Simulation summary

Crystal; Space group; System; Functional; Remark; Result
monteponite (cadmium oxide); -; W substitutional on Cd (W_Cd), site fraction 1/16; hybrid DFT (HSE06); -; ΔE_sub 1.17 eV
Zr₄Ti₄Zn₄GaSi₃; I222; -; DFT (PBEsol); -; average bond length from Si to its 12 closest atoms 2.830 Å
SrZn₂F₆; C2/m; (010) surface, film thickness 6.0 Å; HISS; -; calculated band gap 7.76 eV
ScAu8Ga2; C2/m; (001) surface, 13.0 Å film; DFT (r2SCAN); doubtful: it includes the strain energy of another functional's geometry; γ_surf 0.79 J m⁻²
Mg₃Zn₅Se₄Te₄; Pm; Br substitutional on Te (Br_Te) (site 3 of 4), site fraction 1/8; MACE-MPA-0+D3(BJ) (machine-learned potential); -; ΔE_sub -0.60 eV
W2Mo2S5Te3; P3m1; Sb substituting for Te (site 3 of 3), 1 in 9; SevenNet-l3i5+D3(BJ) (machine-learned potential); -; ΔE_sub 0.19 eV
PdZnIn4; P4/mmm; (101) surface, 14.8 Å film; DFT (r2SCAN); -; γ_surf 0.71 J m⁻²
NaMnCl3; R-3; (10-11) surface, 5.4 Å film; PBEsol+DMFT; -; "largest long-lived d-shell local moment in the paramagnetic state 4.872 μ_B; maximum equal-time d-shell moment 4.885 μ_B"